DFT results

Calculations on CuInSe₂ (space group P4̄m2, No. 115) with mBJ yield a calculated energy band gap of 0.3 eV. Measurements on CuInSe2 (tetragonal, I-42d) find a band gap of 1.01 eV (direct).

With GGA-PBEsol, we obtain for ordered Sn₀.₅Ge₀.₅S₀.₅Te₀.₅ (space group Pm, No. 6) (-0.5% (100) biaxial strain) a longest Sn bond length in the first coordination shell of 3.135 Å and a (100) out-of-plane strain of 0.383 %.

With r²SCAN, we obtain for Pd₃Ag₃Sn₂ (space group P6̄m2, No. 187) a density of states N(E) averaged over approximately E_F ± 0.2 eV of 0.402 states/eV per atom.

Calculations on Be₈SeO₇ (space group P3m1, No. 156) with PET-OMAD-S (machine-learned potential) yield a K_0 of 178 GPa.

Calculations on Ba₂GaVO₆ (space group Fm3̄m, No. 225) with PET-MAD-S 1.6 (machine-learned potential) yield a cell volume per atom of 12 Å^3/atom.

With rev-vdW-DF2, we obtain for NbMo3 (space group Fm-3m) a cell volume per atom of 16 Å^3/atom.

Calculations on Mg₂MoO₅ (space group Cmcm, No. 63) with SevenNet-0 (machine-learned potential) (remark: without LO-TO splitting) yield a highest Γ-point phonon frequency of 806 1/cm.

With GGA-PBEsol, we obtain for ordered GeS₀.₂₅Se₀.₅Te₀.₂₅ (space group P4/mmm, No. 123) (remark: without LO-TO splitting) a highest Γ-point phonon frequency of 187 1/cm.